breaking of the Zn-S bond in a cluster model of ZnS, Zn(OH)(H2O)2-SH, on reaction with HF in the aqueous phase, with 3 extra explicit water molecules and 1 M etchant, route where the new group first attaches to the metal by r2SCAN-D4/SMD//B3LYP-D4 (remark: this method missed its lab check; the change with temperature is unreliable; the metal has fewer neighbors than in many solids, so may react far more easily than its film; the metal may hold too few waters; ωB97M-V's barriers on metals are below measured ones) -> log10 of the Eyring rate constant per bond (s⁻¹) at 80 °C and 1 M etchant 3.1
Si dangling bond backed by two Si and one Ge near the interface of the HfO2/SiO2 stack on Si0.75Ge0.25(001) strained to Si, 0.4 Å into the Si0.75Ge0.25 from interface 1, the upper (001) face of Si0.75Ge0.25 against SiO2, total charge 0, reaction: Si• + NH3 → Si-NH2 + H by HSE06 + transition-state theory with a kT/h prefactor (remark: one path at one site in one model; the bonds that change differ from those named; the released atom ends up bonded, not free; not checked against measurements) -> log10 of the zero-point-energy-corrected forward reaction frequency in Hz (s⁻¹) at 125 °C -3.6, log10 of the zero-point-energy-corrected forward reaction frequency in Hz (s⁻¹) at 400 °C 3.4
amorphous Al2O3 with 7.2 OH per nm², surface O atom (bonded to H and 2 Al; donating an H bond to O; 3.4 Å below the adsorbate-free surface's top heavy atom) beside intact adsorbed Ta(NMe2)5, coverage 0.45 per nm² by r2SCAN on r2SCAN+rVV10 geometries (remark: one small patch, and a learned potential made the glass; the surface is metastable, as it has a lower form; partly dissociated, with a bond stretched by over 18%; at best metastable, as a reacted form is lower; a bond of the surface opens) -> O Bader charge (ground state) -1.54 e, Q_Bader of O (final state, incl. core-hole charge) -0.91 e
amorphous Ga-Zn-O with Ga:Zn = 1:1, O atom (bonded to 2 Ga and 1 Zn; 2.96 Å from the defect) at an O vacancy with one H 2.2 Å away (charge -1; as H on metal; the missing O was bonded to 1 Ga and 3 Zn; the metals nearest to the vacant site are Ga at 1.5 Å, Zn at 1.7 Å, Zn at 1.8 Å, Zn at 2.0 Å and Ga at 3.3 Å) by HSE06 on r2SCAN geometries (remark: such values missed their lab check; a learned potential made the glass; metals trap two of the electrons; the sign means little, as η is near 1) -> C_Q(¹⁷O) 5.01 MHz
clean AlN(11-20) surface, reaction PH3(g) → PH2* + H* (dissociative adsorption; PH2 goes to the Al atom and H to the N atom) at two bonded surface atoms (bare Al and bare N), in-plane supercell area of 1.07 nm² by transition-state theory on r2SCAN+rVV10 (remark: this method missed its lab check on barriers) -> log10 reaction rate (s⁻¹ per free site, from the gas, 1 Torr, 1100 °C) 2.6, log10 reaction rate (s⁻¹ per free site, from the gas, 1 Torr, 1350 °C) 2.8, log10 reaction rate (s⁻¹ per free site, from the gas, 1 Torr, 1600 °C) 2.9, log10 k for the surface reaction of the adsorbed reactant (k in s⁻¹, 1100 °C) 9.1, log10 k for the surface reaction of the adsorbed reactant (k in s⁻¹, 1350 °C) 9.7, log10 k for the surface reaction of the adsorbed reactant (k in s⁻¹, 1600 °C) 10.2
Si, Bi-S pair (Bi_Si–S_Si), overall spin moment 0 μB when the defect charge is +1, 1 μB when it is 0 by DFT-HSE06 (remark: it has rearranged away from the named sites; such barriers missed their lab check, and real ones can be far lower) -> Marcus electron-capture barrier, q = +1 0.03 eV
polar orthorhombic (Pca21) ZrO2 with Y on 12.5% of the cation sites and W on 6.25% of the cation sites, stress-free, one quasi-random Zr26Y4W2O64 cell, uniform polarization reversal through the tetragonal structure by DFT (LDA) (remark: not checked against measurements; the tetragonal structure is distorted) -> energy barrier to polarisation reversal, ΔEb 23.1 meV per formula unit, ΔE(reversed − initial), same dopant site occupancy -1.2 meV per formula unit, spontaneous polarization Ps (half the switched charge along c) 52.7 μC/cm2
V_O–F complex near the SiO2/polar GaN interface, interface 2, GaN (000-1) (N face)/amorphous SiO2, d = 1.4 Å into the SiO2 by DFT-HSE06 (remark: one site in one model; not checked against measurements) -> energy required to remove the F atom to a free neutral atom at fixed defect charge +1 6.34 eV, energy required to remove the F atom to a free neutral atom at fixed defect charge 0 3.71 eV, energy gain on capture of a neutral F atom from vacuum (Fermi level at the GaN conduction-band minimum, positive if exothermic) 4.40 eV
first transition state in the aqueous oxidation of the Ge-Ge bond of Ge(OH)3-GeH3 (a cluster model of germanium) by H2O2 with NH3, 3 further explicit waters, etchant at 1 mol/L, its parts already together, multistep oxidation; at this point: Ge-O forms and H transfer by ωB97M-V/SMD//B3LYP-D4 -> Ge(central)–Ge(leaving) Wiberg index 0.91, partial charge on the central Ge from IAO population analysis 1.33 e, IAO atomic charge on the departing Ge atom 0.27 e, Wiberg bond order (WBO) of the forming germanium–oxygen bond 0.10
HfSiO4 (I41/amd), Si on Hf's site next to interstitial H, charge 0, spin 1/2, about C1 symmetry, nucleus: Hf with 8 O at 2.07 to 2.27 Å, 6.97 Å from the atom with the most spin by r2SCAN on HSE06 geometries (remark: this charge is never the stable one; the isotropic part lacks core polarization) -> isotropic component of the ¹⁷⁷Hf hyperfine tensor 2.17 MHz, ¹⁷⁷Hf anisotropic hyperfine parameter b (A∥ = a + 2b) 0.12 MHz
amorphous In-Ga-O with In:Ga = 1:5, O atom (bonded to 3 Ga; 3.44 Å from the defect) at an O vacancy (charge +2; the missing O was bonded to 2 In and 2 Ga; nearest metals Ga at 1.7 Å, Ga at 2.2 Å, In at 2.5 Å, In at 2.9 Å and Ga at 3.1 Å) by DFT-r2SCAN (remark: such values missed their lab check; a learned potential made the glass; includes a lasting rearrangement of the glass) -> C_Q(¹⁷O) 6.01 MHz, EFG asymmetry parameter η 0.13
CH3 adsorbate on Ru(10-15) predosed with 2.2 tmm per square nanometre, 1.35 nm² cell, tmm: trimethylenemethane by rev-vdW-DF2 (remark: the layer rearranges into a lower form than its reference; the layer has a lower arrangement that the search missed; the search may have missed a lower arrangement of the layer) -> minimum bond length from adsorbed-species carbon to surface ruthenium 2.16 Å, minimum bond length from adsorbed-species hydrogen to surface ruthenium 2.01 Å, longest carbon-hydrogen bond length in the adsorbate 1.14 Å